formula; space group; theory; calculated energy gap for one spin direction [eV]
LiPu2Cl8; C2/m; HSE06; 4.56